First-principles data

purple plague (AuAl2) (Fm-3m), Mg substituting for Au, 1 in 8
functional: PBEsol
near-Fermi-level density of states (DOS, window half-width ≈ 0.4 eV): 0.281 states/eV per atom